Calculations on AuInCl₄ [C2/m, no. 12] (under 2 GPa) with LDA (VWN) (remark: doubtful) yield a harmonic mean of the directional hole effective masses of 2.434 m₀.